Simulation summary

Within r²SCAN, the bcc W(110) / 12.3 F atoms per nm² / bcc W(110) junction (listed from the bottom up, close-packed rows parallel) (remark: an idealized interface) is found to have an average Bader charge per F atom in the interlayer of -0.75 e and a minimum F–W separation of 2.12 Å.